Compound; Case; Method; Average AIM (Bader) charge of La [e]; Average AIM (Bader) charge of Hf [e]; Average AIM (Bader) charge of O [e]
polar o-HfO2 with 6.25% of the cations replaced by La and 1.56% of the O sites left vacant as compensation; lattice-matched to the polar phase's (001) plane under +3% biaxial strain, own minimum-energy orientation, cation disorder from a single Hf30La2O63 SQS; r2SCAN+rVV10; 2.15; 2.73; -1.37